Calculated properties

We ran rev-vdW-DF2//r²SCAN+rVV10 on the ligand transfer F* + TiCl4 → Cl* + TiFCl3, which hands Cl to a top Ga atom (originally bonded to 5 F) on (01-12) GaF3 at the fivefold site (surface area of 2.01 nm² per cell) (remark: not checked against measurements) and found that its energy of the most strongly bound state found relative to the separated reactants is -1.67 eV.

When a ferroelectric orthorhombic (Pca2_1) HfO2 (001) film sandwiched between short-circuited LaO-terminated LaNiO3(001) electrodes (8-cation-plane film, cubic perovskite LaNiO3 lattice-matched to the film, atomically abrupt single-domain model, cubic fluorite (Fm-3m) reference for P) is calculated with PBEsol on r²SCAN+rVV10 geometries (remark: the same calculation in r2SCAN+rVV10 missed its lab check; the electrode is strained by up to 6.6%; an electrode reconstructed; includes any change in the interface's bonding), the change in the interfacial barrier EC − EF on ferroelectric switching (P away from minus toward the electrode) is 0.32 eV.

When the band of the Si-H stretch of SiH bonded to Ge and two Si (one mode per cell) beside the reacting site before the step SiH2Cl2(g) → SiH2Cl* + Cl* (at two bonded surface atoms (bare Ge and bare Ge)) on H/Si(110) (H-capped everywhere but the reacting site) (in-plane cell area of 1.3 nm²) is calculated with rev-vdW-DF2, the ν̃_harm is 2048 cm⁻¹.

We ran hybrid DFT (HSE06) on the Cd_Ga–In_Ga pair in hexagonal GaN (charge 0, spin 1/2, about Cs symmetry, nucleus: N with 2 Ga at 1.89 Å, 1 In at 2.11 Å and 1 Cd at 2.14 Å, 3.39 Å from the atom with the most spin) and found that its isotropic part of the nitrogen-14 hyperfine tensor is 7.16 MHz, its ¹⁴N dipolar HFCC A_dip (A∥ = A_iso + 2A_dip) is 7.48 MHz, its CQ(¹⁴N) is 0.86 MHz, its ηQ is 0.33, its Voronoi spin population of the atom is 0.146 electrons and its s-projected spin magnetization within the atom's PAW sphere is 0.005 electrons.

When CH3CCHCCH2 adsorbed on Al/Cu-terminated η2-CuAl(001) (axes b < c < a) is calculated with optB88-vdW//rev-vdW-DF2 (remark: the same calculation in rev-vdW-DF2 missed its lab check), the reaction energy of formation from gaseous CH4 and gaseous H2 is 4.70 eV.

When the gas-phase dissociation TaCl2(NMe2)⁺ → TaCl2 + NMe2⁺ (rearranged) is calculated with ωB97M-V//ωB97X-D3(BJ) (remark: not checked against measurements; a ground state's spin is unsure), the energy of dissociation at 0 K is 3.30 eV.

When He bound to the Au vacancy in cubic AuAl2 in Fm-3m (He adjacent to 8 Al and 5 Au) is calculated with r²SCAN+rVV10 on rescaled r²SCAN geometries (remark: not checked against measurements; a site further from the vacancy may bind it more), the binding energy of interstitial helium to the vacancy excluding ZPE (positive for attraction) is -0.09 eV and the He–vacancy binding energy (relative to interstitial He, positive for attraction, with r2SCAN ZPE correction) is -0.09 eV.

When an O atom (bonded to 3 Ga; 2.61 Å from the defect) at an O vacancy with one H 2.9 Å away (charge -1; as H on metal; the missing O was bonded to 3 Ga; the metals nearest to the vacant site are Ga at 1.3 Å, Ga at 1.6 Å, Ga at 2.6 Å, Ga at 3.5 Å and Ga at 3.5 Å) in amorphous Ga2O3 is calculated with HSE06 on r²SCAN geometries (remark: such values missed their lab check; a learned potential made the glass; metals trap two of the electrons), the ¹⁷O NMR quadrupolar coupling parameter C_Q is 6.59 MHz.

When amorphous Cu50Zr50 with one Zr atom replaced by Hf (site-averaged) is calculated with RPBE on r²SCAN geometries (remark: not checked against measurements; a learned potential made the glass; only 1 site gave a value), the site-substitution energy against elemental bulk Hf and Zr is 0.02 eV.

When a Ga atom (bonded to 4 O at 1.81 to 1.88 Å) in amorphous phase of In-Ga-Zn-O with 5:1:6 cation stoichiometry (pristine, quenched model 6) is calculated with DFT (r2SCAN) (remark: such values missed their lab check; a learned potential made the glass), the C_Q(⁷¹Ga) is 10.6 MHz and the asymmetry parameter η of the electric field gradient tensor is 0.42.

We ran harmonic transition-state theory on rev-vdW-DF2 on HCOOH(ads) → HCO(ads) + OH(ads) on Ru(0001) at a 1,3-cyclohexadiene precoverage of 1.3 nm⁻² (1.59 nm² cell, chd: 1,3-cyclohexadiene) (remark: this method missed its lab check on clean surfaces' barriers; an adsorbed state may be short-lived; the search may have missed a lower arrangement of the layer) and found that its log10 of the site-normalized backward rate constant in s⁻¹ at unit coverages, 300 °C is 5.5.

We ran r²SCAN on HSE06 geometries on C on N's site next to N on O's site in Si2N2O in Cmc21 (charge -1, spin 1/2, about C1 symmetry, nucleus: O with 2 Si at 1.62 to 1.63 Å, 2.81 Å from the atom with the most spin) (remark: in a test radical the isotropic part was over 25% off the all-electron value) and found that its ¹⁷O Fermi contact term is -7.68 MHz and its anisotropic part b of the ¹⁷O hyperfine interaction (A∥ = a_iso + 2b) is -3.67 MHz.

We ran DFT (PBEsol) on a single Pd adatom on uncoated TaC(100) (unreacted on the surface) (remark: the same calculation in r2SCAN+rVV10 missed its lab check) and found that its energy required to remove the adatom from the surface to vacuum as a free atom is 3.71 eV.

When the reaction of gaseous SiH(N(CH3)2)3 with BH3 to give SiH2(N(CH3)2)2 and BH2N(CH3)2 is calculated with transition-state theory with Eckart tunneling on PBE0-D3(BJ)//ωB97X-D3(BJ) (remark: not checked against measurements; overstated, as the saddle lies below the reactants), the log₁₀ of the second-order rate constant (cm³ molecule⁻¹ s⁻¹) in the infinite-pressure limit at 100 °C is -9.2, the log₁₀ of the second-order rate constant (cm³ molecule⁻¹ s⁻¹) in the infinite-pressure limit at 200 °C is -9.2, the log₁₀ of the second-order rate constant (cm³ molecule⁻¹ s⁻¹) in the infinite-pressure limit at 300 °C is -9.6 and the log₁₀ of the second-order rate constant (cm³ molecule⁻¹ s⁻¹) in the infinite-pressure limit at 400 °C is -10.1.

When the reaction La-O-H* + LaCp3 → La-O-La(C5H5)2* + CpH (next cycle's ligand exchange; following O-H* + LaCp3 → O-La(C5H5)2* + CpH and then O-La(C5H5)2* + H2O → O-La(C5H5)(OH)* + CpH and then O-La(C5H5)(OH)* + H2O → O-La(OH)2* + CpH; the grafted La is bonded to two O and two OH of the surface) on α-cristobalite SiO2(101) surface with 4.9 single silanol groups/nm² (in-plane supercell area of 1.63 nm²) is calculated with RPBE//r²SCAN+rVV10 (remark: r2SCAN+rVV10 missed its lab check on barriers; a higher saddle may lie on the way; the reference surface relaxed to a lower form; the starting fragment isn't quite the equation's), the activation energy Ea measured from the adsorbed state is 1.14 eV, the energy of the transition state with respect to the infinitely separated reactants is 0.92 eV and the transition-state energy relative to the adsorbed products is 0.72 eV.

When a surface N atom (bonded to H and 2 Hf, and to Mo of the adsorbate; 0.1 Å above the adsorbate-free surface's top heavy atom) beside the adsorbed product of the step N-H* + MoO2Cl2 → N-MoO2Cl* + HCl on amine-functionalized monoclinic HfO2(001) bearing 3.8 bridging NH2 and 3.8 bridging OH groups per square nanometer (surface concentration Γ = 0.95 nm⁻²) is calculated with r²SCAN ΔSCF on r²SCAN+rVV10 geometries (remark: its lab check passed, but had no case like this; the surface is metastable, as it has a lower form; the product may have lower forms), the N 1s core-level binding energy (CLBE, from the surface's pre-adsorption vacuum level, aligned to one measured peak) is 401.62 eV.

When a Ge dangling bond (backed by two Si and one Ge) with P in place of the Ge near the interface of SiO2 on relaxed Si0.5Ge0.5(001) (0.5 Å into the Si0.5Ge0.5 from interface 2) is calculated with hybrid DFT (HSE06) (remark: one site in one model; shallow levels aren't counted), the charge state stable throughout the band gap of Si0.5Ge0.5 is 0.00 e.

We ran HSE06 on r²SCAN geometries on a Ga atom (bonded to 4 O; 2.51 Å from the defect) at an O vacancy (charge +2; the missing O was bonded to 1 In, 1 Ga and 1 Zn; nearest metals In at 2.2 Å, Ga at 2.5 Å, Zn at 2.7 Å, Zn at 2.7 Å and In at 3.5 Å) in amorphous phase of In-Ga-Zn-O with 3:2:1 cation stoichiometry (remark: such values missed their lab check; a learned potential made the glass) and found that its C_Q(⁷¹Ga) is 28.8 MHz.

We ran rev-vdW-DF2 on the reaction Cu(P(CH3)3)(acac)* → Cu(acac)* + P(CH3)3* on Al/Cu-terminated θ-CuAl2(101) (acac: acetylacetonate) and found that its dTS(Cu-P), breaking bond is 2.89 Å, its magnitude of the imaginary frequency at the transition state in the rigid-slab approximation is 69 cm⁻¹, its net adsorbate charge at the transition state from Bader analysis is -1.32 e and its zero-point energy correction to the forward activation energy is -0.02 eV.

When an adlayer of chd on Al/Ru-terminated RuAl(110) (1.77 nm² cell, chd: 1,3-cyclohexadiene) is calculated with RPBE//rev-vdW-DF2 (remark: not checked against measurements; lies above a mixture of thinner and denser layers in rev-vdW-DF2), the E_ads per adsorbate at 2.8 nm⁻² (average, negative = bound) is -0.01 eV.

We ran r²SCAN+rVV10 with HSE06 band edges on the Ar_i defect in zinc blende InSb in F-43m (remark: a lower state may be missing; this method missed its lab check) and found that its stable dopant charge state q (the only one) is 0.00 e.

When an O atom (bonded to 2 In and 1 Zn; 3.44 Å from the defect) at interstitial H (charge +1; as a hydroxyl; nearest metals Ga at 2.4 Å, In at 2.6 Å, In at 2.7 Å, Zn at 2.8 Å and In at 3.0 Å) in amorphous phase of In-Ga-Zn-O with 3:1:1 cation stoichiometry is calculated with DFT (r2SCAN) (remark: such values missed their lab check; a learned potential made the glass), the ¹⁷O NMR quadrupolar coupling parameter C_Q is 5.51 MHz and the asymmetry parameter η of the electric field gradient tensor is 0.50.

We ran rev-vdW-DF2 on the reaction Ni(acac)2* → Ni(CH3C(O)CHC(CH2)O)(acac)* + H* on Ni/Si-terminated NiSi(111) precovered with 7.8 Ni per nm² (1.54 nm² cell, acac: acetylacetonate) and found that its dTS(C-H), breaking bond is 1.60 Å, its magnitude of the imaginary frequency at the transition state in the rigid-slab approximation is 1065 cm⁻¹, its net adsorbate charge at the transition state from Bader analysis is -0.50 e and its zero-point energy correction to the forward activation energy is -0.16 eV.

We ran hybrid DFT (HSE06) on a (V_O + 2H) defect near the interface of Al2SiO5 with the GaN(0001) substrate (interface 1, GaN (0001) (Ga face)/amorphous Al2SiO5, d = 0.8 Å into the Al2SiO5) (remark: one site in one model; a lower structure may be missing; the passivant doesn't stay bonded at the defect; its depth differs with its charge; not checked against measurements) and found that its binding energy of 2 H atoms with respect to free atoms, positive for bound, Fermi level at the GaN valence-band edge is 8.57 eV.